Computed values

formula; symmetry; system; theory; result
4H-tin disulfide; -; nitrogen at the sulfur position (site 1 of 2), 1 in 16; PBE+D3(BJ); "a-axis length 3.650 Å; c 11.53 Å; average of the 3 shortest interatomic distances from the doping site 2.216 Å; volumetric strain based on volume per atom -1.796 %"
WMo2Si6; C222; -; r2SCAN; "a-axis length 4.585 Å; b 7.936 Å; c 6.586 Å"
cubic ScIn3N4; Pm-3m; zirconium at the scandium position, 1 in 4; PBEsol; "a-axis length 4.626 Å; average of the 6 shortest interatomic distances from the doping site 2.282 Å; volumetric strain based on volume per atom 1.460 %"
orthorhombic Ga3Al2AsSb4; Imm2; selenium at the antimony position (site 2 of 4), 25% Se; PBEsol; "a-axis length 4.369 Å; b 4.283 Å; c 28.60 Å; average of the 4 shortest interatomic distances from the doping site 2.527 Å; volumetric strain based on volume per atom -3.263 %"
ThB2C; R-3m; O substituting for B, 1 in 12; r2SCAN; "a-axis length 6.741 Å; c 11.58 Å; mean dopant–nearest-neighbour distance 1.473 Å; volumetric strain based on volume per atom 1.855 %"
InAl4Sb5; Imm2; -; PBE; "a-axis length 4.463 Å; b 22.30 Å; c 6.303 Å"
rhombohedral MgAl; R-3m; -; PBE; "a-axis length 3.060 Å; c 14.47 Å; crystallographic density D_x 2.177 g/cm³; average nearest-neighbor distance ⟨d_NN⟩ 2.990 Å; smallest interatomic separation 2.990 Å"
trigonal HfZrN2; P-3m1; bismuth at the hafnium position, 1 in 8; PBEsol; "a-axis length 3.169 Å; c 10.91 Å; average of the 6 shortest interatomic distances from the doping site 2.431 Å; volumetric strain based on volume per atom 2.515 %"